When an O atom (bonded to 2 In and 1 Zn; 2.89 Å from the defect) at interstitial H (charge -1; as H on metal; nearest metals Ga at 1.7 Å, Zn at 1.7 Å, Zn at 3.4 Å, In at 3.6 Å and Zn at 3.6 Å) in amorphous InGaZnO4 of low density (4.75 g/cm³) is calculated with r2SCAN (remark: such values missed their lab check; a learned potential made the glass; usually not the lowest form at this charge), the C_Q (e²qQ/h) of ¹⁷O is 3.66 MHz and the quadrupole asymmetry parameter η is 0.39.
When an O atom (bonded to 2 In and 1 Zn at 1.87 to 2.08 Å) in amorphous In-Ga-Zn oxide (In:Ga:Zn = 4:2:3) (defect-free, quenched sample 2) is calculated with HSE06 on r2SCAN geometries (remark: such values missed their lab check; a learned potential made the glass), the C_Q (e²qQ/h) of ¹⁷O is 5.01 MHz.
We ran HSE06 on r2SCAN geometries on an O atom (bonded to 4 In; 3.96 Å from the defect) at interstitial H (charge -1; as H on metal; nearest metals In at 1.9 Å, In at 2.1 Å, In at 2.9 Å, In at 3.2 Å and In at 3.7 Å) in amorphous In-Ga-Zn-O (In:Ga:Zn = 3:1:1) (remark: such values missed their lab check; a learned potential made the glass; usually not the lowest form at this charge; includes a lasting rearrangement of the glass) and found that its C_Q (e²qQ/h) of ¹⁷O is 3.19 MHz.
We ran LAK on r2SCAN geometries on an O atom (bonded to 3 Ga; 3.34 Å from the defect) at an O vacancy (charge 0; the missing O was bonded to 2 Ga and 1 Zn; nearest metals Ga at 1.4 Å, Ga at 1.5 Å, Zn at 2.1 Å, Ga at 2.8 Å and Ga at 3.7 Å) in amorphous In-Ga-Zn-O (In:Ga:Zn = 2:1:1) (remark: such values missed their lab check; a learned potential made the glass) and found that its C_Q (e²qQ/h) of ¹⁷O is 5.57 MHz.
When an O atom (bonded to 1 In and 3 Zn; to 3 Zn without the defect; 3.99 Å from the defect) at an O vacancy (charge +2; the missing O was bonded to 1 In, 1 Ga and 2 Zn; nearest metals Ga at 2.0 Å, Zn at 2.1 Å, Zn at 2.6 Å, In at 2.7 Å and Zn at 3.2 Å) in amorphous In-Ga-Zn-O (In:Ga:Zn = 1:1:4) is calculated with r2SCAN (remark: such values missed their lab check; a learned potential made the glass; includes a lasting rearrangement of the glass; the sign means little, as η is near 1), the C_Q (e²qQ/h) of ¹⁷O is 2.00 MHz and the quadrupole asymmetry parameter η is 0.91.
When an O atom (bonded to 3 In and 1 Zn; 3.40 Å from the defect) at interstitial H (charge +1; as a hydroxyl; nearest metals In at 2.5 Å, In at 2.7 Å, Zn at 2.8 Å, In at 2.9 Å and In at 3.0 Å) in amorphous In-Ga-Zn-O (In:Ga:Zn = 5:1:3) is calculated with LAK on r2SCAN geometries (remark: such values missed their lab check; a learned potential made the glass), the C_Q (e²qQ/h) of ¹⁷O is 1.34 MHz.
When an O atom (bonded to 1 In, 1 Ga and 1 Zn; 2.58 Å from the defect) at an O vacancy holding two H (charge 0; as two H on metals; the missing O was bonded to 1 Ga and 3 Zn; nearest metals Ga at 1.8 Å, Zn at 2.0 Å, Zn at 2.2 Å, Zn at 2.2 Å and Ga at 3.0 Å) in amorphous In-Ga-Zn-O (In:Ga:Zn = 1:3:2) is calculated with HSE06 on r2SCAN geometries (remark: such values missed their lab check; a learned potential made the glass), the C_Q (e²qQ/h) of ¹⁷O is -1.46 MHz.
We ran r2SCAN on an O atom (bonded to 2 In and 1 Ga; 2.34 Å from the defect) at interstitial H (charge -1; as H on metal; nearest metals In at 1.8 Å, Ga at 2.1 Å, In at 2.3 Å, Ga at 3.3 Å and In at 3.4 Å) in indium gallium oxide (amorphous, 1 In per 1 Ga) (remark: such values missed their lab check; a learned potential made the glass; usually not the lowest form at this charge) and found that its C_Q (e²qQ/h) of ¹⁷O is 5.42 MHz and its quadrupole asymmetry parameter η is 0.69.
We ran LAK on r2SCAN geometries on an O atom (bonded to 2 In and 2 Zn; 3.35 Å from the defect) at interstitial H (charge -1; as a hydroxyl; nearest metals Zn at 2.4 Å, In at 2.5 Å, Zn at 2.6 Å, In at 2.6 Å and Zn at 2.8 Å) in indium zinc oxide (amorphous, 1 In per 3 Zn) (remark: such values missed their lab check; a learned potential made the glass; metals trap two of the electrons, and in HSE06 such forms are almost never as stable as charge +1; includes a lasting rearrangement of the glass) and found that its C_Q (e²qQ/h) of ¹⁷O is 1.68 MHz.
When an O atom (bonded to 2 Ga and 1 Zn; 3.92 Å from the defect) at interstitial H (charge -1; as a hydroxyl; nearest metals Zn at 2.3 Å, Ga at 2.3 Å, Ga at 2.5 Å, Ga at 3.2 Å and Zn at 3.3 Å) in gallium zinc oxide (amorphous, 1 Ga per 1 Zn) is calculated with HSE06 on r2SCAN geometries (remark: such values missed their lab check; a learned potential made the glass; it may ionize in a larger cell; metals trap two of the electrons, and in HSE06 such forms are almost never as stable as charge +1; includes a lasting rearrangement of the glass; the sign means little, as η is near 1), the C_Q (e²qQ/h) of ¹⁷O is -5.05 MHz.
We ran HSE06 on r2SCAN geometries on an O atom (bonded to 3 In and 1 Zn; 3.15 Å from the defect) at an O vacancy (charge +2; the missing O was bonded to 4 In; nearest metals In at 2.3 Å, In at 2.3 Å, In at 2.5 Å, In at 2.6 Å and Ga at 3.7 Å) in amorphous In-Ga-Zn-O (In:Ga:Zn = 4:1:1) (remark: such values missed their lab check; a learned potential made the glass) and found that its C_Q (e²qQ/h) of ¹⁷O is 2.86 MHz.
We ran HSE06 on r2SCAN geometries on an O atom (bonded to 1 In and 2 Ga; 3.38 Å from the defect) at interstitial H (charge +1; as a hydroxyl; nearest metals In at 2.6 Å, In at 2.7 Å, In at 2.8 Å, Ga at 2.9 Å and In at 3.5 Å) in indium gallium oxide (amorphous, 3 In per 1 Ga) (remark: such values missed their lab check; a learned potential made the glass) and found that its C_Q (e²qQ/h) of ¹⁷O is 5.33 MHz.
We ran HSE06 on r2SCAN geometries on an O atom (bonded to 1 In and 3 Zn at 2.00 to 2.11 Å) in amorphous In-Ga-Zn-O (In:Ga:Zn = 5:1:6) (quenched, defect-free, sample ID 2) (remark: such values missed their lab check; a learned potential made the glass) and found that its C_Q (e²qQ/h) of ¹⁷O is -3.62 MHz.